An O atom (bonded to 3 In; 3.38 Å from the defect) at an O vacancy (charge 0; the missing O was bonded to 2 In and 1 Ga; nearest metals Ga at 1.6 Å, In at 2.0 Å, In at 2.3 Å, In at 3.6 Å and In at 3.7 Å) in amorphous In-Ga oxide (In:Ga = 1:1) was studied in DFT (r2SCAN) (remark: not checked against measurements; a learned potential made the glass; with the core hole its sign may differ), where its initial-state O 1s binding-energy shift (relative to its element's mean in the defect-free film) equals -0.28 eV and its initial-state O 1s binding-energy shift (relative to the same atom without the defect) equals 0.02 eV.